Calculated properties

Lu2MgO6Sn [R-3, no. 148] | OFR2 | cell volume per atom 12.4 Å3/atom
Al2Se2Te [Immm, no. 71] | PET-OMAD-S (machine-learned potential) | cell volume per atom 23.6 Å3/atom
GeSiSn2 [C2, no. 5] | PET-MAD-S 1.6 (machine-learned potential) (remark: without LO-TO splitting) | top zone-centre optical mode 430 cm^-1
PtSSi [Pca2_1, no. 29], at 15 GPa | r²SCAN | longest S–X distance (X = first-shell neighbor) 2.420 Å | ΔV/V0 -7.560 %
Ag2I4Zn [I-4, no. 82] | SevenNet-0 (machine-learned potential) (remark: without LO-TO splitting) | top zone-centre optical mode 155 cm^-1
Ge2Nb2TaZr [P4mm, no. 99] | PET-OMat-S (machine-learned potential) | elastic stiffness coefficient c44 68.93 GPa | νH 0.356
AsNaZn [P6_3mc, no. 186] | GW (G0W0@r2SCAN) | calculated direct gap Eg,dir 1.056 eV
Cd4MgSe5 [R3m, no. 160] | r²SCAN | cell volume per atom 28.3 Å3/atom
MgO2Zn [P6_3mc, no. 186] | PET-MAD-S 1.6 (machine-learned potential) | mean κ_lat (T = 300 K) 38.10 W m⁻¹ K⁻¹ | lattice contribution to the thermal conductivity normal to the c axis at 300 K 45.07 W m⁻¹ K⁻¹ | phonon thermal conductivity along the c-axis at 300 K 24.18 W m⁻¹ K⁻¹ | average lattice thermal conductivity of the isotopically pure crystal at 300 K 41.64 W m⁻¹ K⁻¹
InMgO6SiY [R3, no. 146] | PBE0 | G_VRH 90.35 GPa | modulus of elasticity (Hill average) 225.2 GPa | highest zone-center phonon frequency of the computed cell 762.4 cm^-1 | mixing energy relative to MgY2SiO6 and MgIn2SiO6 in the R-3 structure 13.33 meV/atom | νH 0.246 | polycrystalline longitudinal sound velocity 6.861 km/s
I4KRb2Tl [P2/m, no. 10], -2.4% axial strain in the [100] direction | HSE | calculated direct gap Eg,dir 4.284 eV
Ge2Si2Sn [Imm2, no. 44] | GFN1-xTB (tight binding) | cell volume per atom 24.7 Å3/atom
CoIrSi4 [R-3m, no. 166] | WC | density of states within about 0.2 eV of the Fermi energy 0.341 states/eV per atom
AlGaN4Sc2 [Pmmm, no. 47] | rev-vdW-DF2 | calculated energy gap 0.46 eV
YZrCu [P4/nmm] | r2SCAN+D3(BJ) | calculated energy gap 0.00 eV
MgSSe3Zn3 [Pmm2, no. 25] | SCAN0 | calculated direct gap Eg,dir 3.756 eV
CsFH2Sr [P4/mmm, no. 123], (001) plane strained biaxially by +3% | LDA | wavenumber of the lowest-lying optical phonon at the Brillouin zone centre (negative if imaginary) -36.80 cm^-1 | direction-averaged optical dielectric constant 3.107 | orientationally averaged refractive index in the long-wavelength limit 1.763 | ne − no -0.024
AgCdCl3 [P-31m, no. 162] | r²SCAN | cell volume per atom 24.9 Å3/atom
BaS3Sn [R-3c, no. 167] | GGA-PBEsol | bulk modulus 63 GPa
Au6NbTa2 [R-3m, no. 166] | PBEsol+DMFT | largest paramagnetic-state d-shell local moment at long times 0.116 Bohr magnetons | maximum equal-time d-shell moment 1.760 Bohr magnetons | ratio of the quasiparticle effective mass to the band mass 1.044
As4GaSb3 [P-3m1, no. 164] | r²SCAN | density of states within about 0.2 eV of the Fermi energy 0.368 states/eV per atom
B4Pd [R-3m, no. 166] | MACE-MPA-0 (machine-learned potential) | cell volume per atom 8.4 Å3/atom
YTeH [P63/mmc] | GGA-PBEsol | hole conductivity effective mass (directional harmonic mean) 0.211 mₑ | G_VRH 59.33 GPa | modulus of elasticity (Hill average) 140.9 GPa | elastic stiffness coefficient c11 146.6 GPa | elastic stiffness coefficient c12 37.38 GPa
CoNi7 [Fm-3m, no. 225], with the lattice vectors of CoIr7 | HISS (remark: doubtful; without LO-TO splitting) | top zone-centre optical mode 192 cm^-1